Compound & Case & Functional & Remark & Thickness-mode electromechanical coupling coefficient kt² [%] \\
\hline
w-Al$_{0.75}$Sc$_{0.25}$N:Gd with Gd at 4.17% of cation sites & no applied stress, one SQS realization with cell contents Al$_{34}$Sc$_{12}$Gd$_{2}$N$_{48}$ & r²SCAN+rVV10 & this method missed its lab check & 15.0 \\
w-AlN:Er with Er at 16.7% of cation sites & no applied stress, one SQS realization with cell contents Al$_{40}$Er$_{8}$N$_{48}$ & r2SCAN & the same calculation in r2SCAN+rVV10 missed its lab check & 9.6 \\